* h-boron nitride, C_N-O_N, at the measured lattice, charge +1, spin 1/2, about Cs symmetry, nucleus: N with 3 B at 1.42 to 1.46 Å, 2.52 Å from the atom with the most spin: hybrid DFT (HSE06) principal ¹⁴N hyperfine value (smallest in size) -0.30 MHz, principal ¹⁴N hyperfine value (middle in size) -0.87 MHz, principal ¹⁴N hyperfine value (largest in size) 3.85 MHz, core-polarization part of the isotropic ¹⁴N hyperfine coupling -1.55 MHz
* Al8SbAs7 in F-43m, Fe on Al's site, an ordered alloy, on the 16e site with 3 As + 1 Sb neighbours at a mean 2.49 Å: r2SCAN with HSE06 band edges (remark: a further charge may be stable; this method missed its lab check) highest stable charge 0.00 e, lowest stable charge -1 e
* Fe_4 on hydroxylated m-HfO₂(1̄11) (2.3 terminal and 2.3 bridging OH groups per nm²), prior to any reaction with the substrate: rev-vdW-DF2 (remark: the same calculation in r2SCAN+rVV10 missed its lab check) energy of the heaped or upright form less the flat-lying form -0.43 eV
* O vacancy with 2 N in place of 2 O beside it near the interface of amorphous Al2O3 on β-Ga2O3(-201), site 1.1 Å deep in the β-Ga₂O₃ layer from interface 1: hybrid DFT (HSE06) (remark: one site in one model; a metastable level; this method missed its lab check) transition level above valence band of β-Ga2O3 (0/-1) 3.36 eV, transition level above valence band of β-Ga2O3 (-1/-2) 3.15 eV
* rhenium in P6₃/mmc, No. 194, Ca impurity: PBEsol on r2SCAN geometries (remark: the same calculation in r2SCAN missed its lab check on differences between solutes; may not be converged with the cell's size; this route is in doubt) equilibrium activation energy of diffusion by vacancies, from its most stable site 4.34 eV
* polar Pca2_1 ZrO₂(001) slab between the (110) faces of two chromium electrodes shorted together, 8 cation planes thick, bcc Cr strained to fit the film, abrupt single-domain model, polarization counted from cubic fluorite, at the interface that the polarization points toward: r2SCAN+rVV10 (remark: not checked against measurements) distance from the film's outermost cations to the electrode's first plane 2.42 Å, buckling of the electrode's first plane 0.53 Å, Bader charge of the nearer half of the electrode 1.31 e/nm², mean Bader charge of the film's outermost O -1.32 e, greatest height of the film's O beyond its outermost cations 0.96 Å
* the reaction SiH4* → SiH3* + H* on Co/Si-terminated CoSi(100) precovered with 3.2 Me-amd per nm², 1.56 nm² cell, Me-amd: N,N'-dimethylacetamidinate: optB88-vdW//rev-vdW-DF2 (remark: the same calculation in rev-vdW-DF2 missed its lab check on clean surfaces' barriers; the layer has a lower arrangement that the search missed; the clean surface's cell may differ in width; the clean surface's value is doubtful) energy of the transition state less that on the clean surface, both relative to the gas 0.42 eV
* trigonal α-quartz SiO₂ (0001), bare and siloxane-reconstructed, then loaded with HF at 4.9 per square nanometre, recoil ejection of Si(OH)2 from the surface, Si(OH)₂ recoiling as a unit along the outward normal, bound to the surface by 2 Si–O bonds, its Si initially 1.32 Å below the uppermost atom, 1.44 nm² supercell at 0 K: r2SCAN molecular dynamics (remark: not checked against measurements) outward kinetic energy left to the SiO(OH)2 once it has escaped (estimated after a recoil of 19.47 eV) 0.67 eV, outward kinetic energy left to the SiO(OH)2 once it has escaped (estimated after a recoil of 20.54 eV) 1.05 eV
* amorphous In-Zn-O with In:Zn = 1:3, O atom (bonded to 3 In and 1 Zn; 3.01 Å from the defect) at an O vacancy (charge +2; the missing O was bonded to 2 In and 2 Zn; nearest metals Zn at 2.3 Å, Zn at 2.4 Å, In at 2.5 Å, In at 2.6 Å and Zn at 2.9 Å): HSE06 on r2SCAN geometries (remark: such values missed their lab check; a learned potential made the glass) quadrupole coupling C_Q of ¹⁷O 2.61 MHz
* zircon (ZrSiO₄), V_Si defect, charge 0, spin 1, about C1 symmetry, nucleus: O with 1 O at 1.20 Å, part of the defect and with the most spin: r2SCAN on HSE06 geometries (remark: a lower, rearranged state exists; the state is in doubt; in a test radical the isotropic part was over 25% off the all-electron value) isotropic ¹⁷O hyperfine coupling a -62.7 MHz, axial ¹⁷O hyperfine coupling b (A∥ = a + 2b) 48.6 MHz
* step CH₃CH(CH₃)OH* → CH₃C(CH₃)OH* + H* on DMPD-precovered Ru(0001) (1.3 DMPD/nm²), 1.59 nm² cell, dmpd: 2,4-dimethylpentadienyl: rev-vdW-DF2 C-H distance in the transition state (breaking bond) 1.48 Å, magnitude of the transition state's imaginary frequency (rigid slab) 831 cm-1, net Bader charge on the adsorbate in the transition state -0.14 e, zero-point correction to the forward barrier -0.17 eV
* cod adsorbed on Rh(100), cod: 1,5-cyclooctadiene: rev-vdW-DF2 zero-point energy change on adsorption -0.11 eV, net Bader charge on the adsorbate -0.15 e, work function change on adsorption (one adsorbate per 1.16 nm²) -0.96 eV, highest harmonic wavenumber of the adsorbate 2964 cm-1
* amorphous multicomponent oxide with In, Ga and Zn cations in a mole ratio of 1:4:1, In atom (bonded to 6 O at 2.07 to 2.33 Å), sample 7, generated by quenching, no defect introduced: DFT (r2SCAN) (remark: such values missed their lab check, which had only other elements; a learned potential made the glass) quadrupole coupling C_Q of ¹¹⁵In 108 MHz, field-gradient asymmetry η 0.31
* gaseous O2, name: oxygen: binary-encounter-Bethe (BEB) theory on G0W0 levels//ωB97X-D3(BJ) (remark: not checked against measurements) electron energy at the peak of the ionization cross section 108 eV
* Nb_2 on clean NiAl(110), most stable horizontal arrangement: r2SCAN+rVV10 shortest Nb-Nb distance within the cluster 2.17 Å, shortest distance to a surface Ni atom 2.50 Å, net Bader charge on the cluster 0.09 e, net Hirshfeld spin moment on the cluster 0.0 μB, adhesion energy against the free cluster frozen in this shape (positive if bound) 6.29 eV
* adsorbed SiH₃CH₃ splitting into adsorbed CH₃ and SiH₃ on tetragonal MoSi₂(110) with Mo/Si termination: r2SCAN+rVV10//rev-vdW-DF2 (remark: the same calculation in rev-vdW-DF2 missed its lab check) activation barrier from the adsorbed reactant 1.20 eV, energy of the transition state relative to the gas-phase reactant -0.27 eV